At the mBJ level, NaAgMnTe2 [Cm] (at 1.5 GPa) shows a maximum site-projected spin moment of 4.151 μB.
At the HSE06+D3(BJ) level, F6NO2Pt [Cmmm] (+1.6% uniaxial strain along [010]) shows a maximum site-projected spin moment of 0.573 μB.
According to HSEsol, InO7Ru2Y [Imma] (remark: not the ground state) has a maximum site-projected spin moment of 1.659 μB.
At the TM level, BaFeO6ScSr [F-43m] shows a maximum site-projected spin moment of 2.279 μB.
At the DFT-r2SCAN level, CaFeOS [Cmc21] (on the lattice of CaCoOS) shows a maximum site-projected spin moment of 3.296 μB.
At the DFT-PBEsol level, TiMnRuAl [F-43m] (spins parallel) shows a maximum site-projected spin moment of 1.916 μB, a DOS within ~0.4 eV of EF of 0.835 states/eV per atom and a spin polarization near the Fermi level of -76.99 %.
According to LDA+U, iron oxybromide [P2/c] has a maximum site-projected spin moment of 3.955 μB.
According to HSEsol, S2Se4Te2VW3 [P3m1] has a maximum site-projected spin moment of 1.283 μB.
At the DFT-PBEsol level, FeLa2Se6Ti [Fm-3m] (remark: doubtful) shows a maximum site-projected spin moment of 1.936 μB.
At the sX-LDA level, Br6HfTi [Fm-3m] (remark: not the ground state) shows a maximum site-projected spin moment of 1.673 μB.
According to PBEsol+U, FeLiLu2O6 [R-3] (spins up-up-down) has a maximum site-projected spin moment of 2.626 μB and a relative energy ΔE (FM start = 0) of -2.979 meV per Fe atom.
According to DFT-HSE06, MoSe8TaTi2 [Cm] has a maximum site-projected spin moment of 0.368 μB.
At the DFT-HSE06 level, BiF9Fe2 [P321] (on the lattice of BiCo2F9) shows a maximum site-projected spin moment of 4.374 μB.
At the DFT-r2SCAN level, double perovskite CrNbO6Sr2 (spins alternating (001) planes) shows a maximum site-projected spin moment of 2.724 μB.
At the PBE+U level, Ba2GdReO6 [Fm-3m] shows a maximum site-projected spin moment of 6.880 μB.
According to WC, GdHS [P4/nmm] (at 4 GPa) has a maximum site-projected spin moment of 6.945 μB.
According to DFT-HSE06, MnN2Se2 [P-3m1] (+3% biaxial strain in the (0001) plane, other dimensions held) has a maximum site-projected spin moment of 3.768 μB.
At the DFT-HSE06 level, CoF6Rb2 [Fm-3m] shows a maximum site-projected spin moment of 0.932 μB.
At the WC level, NiO3Zr [R-3] (on the lattice of NiTiO3) shows a maximum site-projected spin moment of 1.510 μB.
At the v2-sregTM level, AgBiCuF8 [Cm] (-2.25% uniaxial strain along [100]) shows a maximum site-projected spin moment of 0.746 μB.
According to DFT-r2SCAN, praseodymium oxysulfide [P-3m1] (+0.5% biaxial strain in the (11-20) plane) has a maximum site-projected spin moment of 1.834 μB.
At the DFT (LDA) level, Mn3Cu3Se8 [R-3m] (spins 120° order) shows a maximum site-projected spin moment of 2.179 μB and an energy relative to the solution from a ferromagnetic initial guess of 26.53 meV per Mn atom.
At the DFT (LDA) level, Fe3N8 [R-3m] (spins parallel) shows a maximum site-projected spin moment of 1.117 μB.
According to DFT-PBEsol, F6PtRu [P312] (on the lattice of NiRuF6) has a maximum site-projected spin moment of 0.121 μB.
According to DFT-PBE, CCo3LaPt [P6/mmm] has a maximum site-projected spin moment of 0.290 μB.
At the DFT (LDA) level, F6In2MoNa [P4/mmm] (P4/mmm order with 33% unlike pairs) shows a maximum site-projected spin moment of 2.385 μB.
At the DFT-r2SCAN level, InO7V3 [P2_1/m] shows a maximum site-projected spin moment of 1.770 μB.
At the LDA+U level, monoclinic FeNbO4 [P2/c] (-2% biaxial strain in the (001) plane) shows a maximum site-projected spin moment of 4.194 μB.
According to DFT-PBEsol, BaSrCo4O8 [P-3] (-1.5% uniaxial strain along [0001]) has a maximum site-projected spin moment of 2.042 μB, an energy difference ΔE with respect to the unstrained lattice of 1.053 meV per atom and a σ_uniaxial (tensile > 0) of -1.532 GPa.
At the DFT (LDA) level, SrMg2NiF8 [P2/m] (spins up-up-down) shows a maximum site-projected spin moment of 1.642 μB and an energy relative to the FM-initialized state of -1.057 meV per Ni atom.
At the SCAN+rVV10 level, MnGeO2 [Cmc21] (+2% biaxial strain in the (010) plane, other dimensions held) shows a maximum site-projected spin moment of 4.394 μB.
According to DFT-PBEsol, Cr3GaHfSe8 [R3m] (spins up-up-down) has a maximum site-projected spin moment of 2.768 μB and an energy relative to the ferromagnetically initialized state of 23.56 meV per Cr atom.